Calculated properties

crystal; space group; functional; remark; average volume per atom [Å^3/atom]
Pt4NiAl5; Cmmm; HSE06; -; 13.9
Ti2CoCu; P4mm; EAM (force field); -; 14.5
Pd8Ag; I4/mmm; PBEsol; -; 14.7
Zn3Pd5; Cmmm; r2SCAN; -; 14.3
TiNb2Cu12; I4/m; r2SCAN; -; 12.7
L12 FePd3; Pm-3m; MEAM (force field); -; 14.2
Sc4Pb3Ge5; Cm; PET-MAD-S 1.6 (machine-learned potential); -; 21.3
Sr4Zn2SbP3; Cm; HSE06; -; 26.9
In4AlN5; Cm; r²SCAN+D3(BJ); -; 14.3
Au4Cu2LiZn2; C2/m; PBEsol; -; 14.5
Zr4Ti2Ni9; Cm; MACE-MPA-0 (machine-learned potential); -; 14.4
Y2Ta3NbGe4; C222; PBEsol; doubtful: it relaxed to a cell whose proportions differ from the given one's by over 8%; 19.0
HfZrNi2Au; Cmmm; PET-OMat-S (machine-learned potential); -; 16.3
HfZr2Se3Te2S; Cm; r²SCAN+D3(BJ); -; 27.5
MgY2Zn2Cd2; C2/m; r²SCAN+D3(BJ)-ATM; -; 21.7
SmOF; Pnma; r2SCAN; -; 13.3
Hg3SSe2; Cmc21; r2SCAN; -; 28.4
Ge5Sn2C; Cmm2; PBEsol; -; 22.3
Cs3RbOBr2; Immm; MACE-MPA-0 (machine-learned potential); -; 42.4
CsRbPdH4; I-4m2; PBEsol; -; 22.3
Y4In5Se3; C2/m; PBEsol; -; 24.1
Rh2In5; C2/m; r2SCAN; -; 20.3
TaRhP; Pnma; r2SCAN; -; 14.1
Au3Sn2Sb2; P-1; r2SCAN; -; 24.4